Calculations on an intermediate of the gas-phase insertion CrO2Cl2 + SiH2 → CrO2(SiH2Cl)Cl (singlet, with both the old and the new bonds) with r2SCAN-D4//ωB97X-D3(BJ) (remark: not checked against measurements) yield a H_rel (298 K, separated reactants as zero) of -115.6 kJ/mol.